* KHgCl3 in Pm-3m, #221: SevenNet-l3i5 (machine-learned potential) bulk modulus 27 GPa
* Al4AsN3 in P-43m, #215: LDA lowest optical phonon at the zone centre (negative if imaginary) 194.8 cm⁻¹